formula  space group  functional  remark  E_f [eV per atom]
Mg2Pd3Sn  P-3m1  HSE06  doubtful: it includes the strain energy of another functional's geometry  -0.86
Zr3Ga  Pm-3n  PBEsol  -  -0.34
ordered Si0.25Ge0.75TeI  P1  r²SCAN+D3(BJ)  -  -0.28
YTlPbI6  P312  BLYP  -  -1.25
HfSn2S3Se3  R3  r²SCAN+D3(BJ)  -  -0.86
InB3Sb2As2  Amm2  r²SCAN+D3(BJ)  doubtful: it includes the strain energy of another functional's geometry  0.37
MgYAlPb2  P3m1  WC  -  -0.20
ordered CdS0.75Te0.25  Pmn21  r2SCAN  -  -0.75
BaCu2SnS2Se2  C2  LDA  doubtful: it includes the strain energy of another functional's geometry  -0.78
Mg5Cu  P-62m  PET-OMAD-S (machine-learned potential)  -  0.03
MoCu3Al2  P4/mmm  WC  doubtful: it includes the strain energy of another functional's geometry  -0.07
NbMo2Se2Te4  P-6m2  rVV10  -  -0.37
B12AsP  R3m  PBEsol  -  -0.22
Y3ScHf4Ag4  Cm  r2SCAN  -  -0.11
Ti6Zn2C  P-62m  r²SCAN+SOC  -  -0.28
Al3BP3Sb  Amm2  HSE06  -  -0.40
manganese disilicide  P6222  AM05  doubtful: it includes the strain energy of another functional's geometry  -0.44
TaTi2W3C3  P3m1  PET-OMat-S (machine-learned potential)  -  -0.43
Cs2CaI3Cl  Immm  LDA  doubtful: it includes the strain energy of another functional's geometry  -2.03
MgCa2F6  P-31m  rMS-RPBEl  -  -3.52
GaAl2As3  C2221  PET-OMat-S (machine-learned potential)  -  -0.43
V2CuSi  P4/mmm  HSE06  -  -0.32
TaCu2  P63/mmc  LDA  doubtful: it includes the strain energy of another functional's geometry  0.24
ordered W0.5Mo0.5Si  P21/m  PBEsol  -  -0.29